Computed values

When TiGeO₄ (Cmmm) (-0.75% uniaxial strain along [001]) is calculated with r²SCAN, the lattice constant a is 6.407 Å, the lattice constant b is 6.437 Å, the lattice constant c is 2.880 Å, the density is 5.158 g/cm³, the mean distance to the nearest neighbour is 1.907 Å and the shortest distance from O to its first shell of neighbours is 1.890 Å.
When SnPd₂Mg₄Ge (P6̄m2) is calculated with LAK, the density of states within about 0.2 eV of the Fermi level is 0.224 states/eV per atom.
We ran PBEsol on CaBiS2Cl (C2/m) and found that its transverse speed of sound in a polycrystal is 1.981 km/s and its elastic Debye temperature is 222.4 K.
When cubic perovskite FeBaO₃ is calculated with r²SCAN+rVV10, the density of states within about 0.2 eV of the Fermi level is 0.126 states/eV per atom, the spin polarisation near the Fermi level is 69.08 % and the largest spin moment on one atom is 3.381 μB.
When Zn₅MgS₄Se₂ (P3m1) (on the lattice of CdZn5S4Se2) is calculated with HSE06, the theoretical smallest direct gap is 2.726 eV.
We ran PBEsol on Ti5Fe (P4/mmm) and found that its bulk modulus is 134 GPa.
We ran vdW-DF3-opt2 on NbHfF₆ (Fm3̄m) (remark: doubtful: a missing or small moment may come from starting with too little spin, or none) and found that its density of states within about 0.2 eV of the Fermi level is 1.296 states/eV per atom.
When PtPdNi2Si2 (P3m1) is calculated with PBEsol, the density of states within about 0.2 eV of the Fermi level is 0.413 states/eV per atom, the Drude plasma energy (mean over directions) is 5.375 eV, the Drude plasma energy (in the basal plane) is 5.460 eV, the Drude plasma energy (along c) is 5.201 eV, the resistivity times mean free path, ρλ (mean over directions) is 11.03 10⁻¹⁶ Ω m² and the resistivity times mean free path, ρλ (in the basal plane) is 11.24 10⁻¹⁶ Ω m².
We ran HISS+SOC on Cd₂Sr₂BaO₅ (C2/m) and found that its theoretical smallest direct gap is 4.081 eV.
When SnCd (Pm3̄m) is calculated with r²SCAN+SOC, the formation energy is 0.21 eV/atom.
We ran LDA on KTe (P6₃/mmc) and found that its lowest optical phonon at the zone centre (negative if imaginary) is 33.85 cm⁻¹.
We ran LDA on Ag₃Mg (I4/mmm) and found that its density of states within about 0.2 eV of the Fermi level is 0.276 states/eV per atom, its mean Fermi velocity is 12.82 10⁵ m/s, its Drude plasma energy (mean over directions) is 8.651 eV, its Drude plasma energy (in the basal plane) is 8.533 eV, its Drude plasma energy (along c) is 8.884 eV and its resistivity times mean free path, ρλ (mean over directions) is 8.906 10⁻¹⁶ Ω m².